Computed values

Task: estimate the DFT-PBEsol result for InAlGaAs2Sb in No. 1 (remark: doubtful: it relaxed to a cell whose proportions differ from the given one's by over 8%).
Answer: mean electron mass 0.03 m_e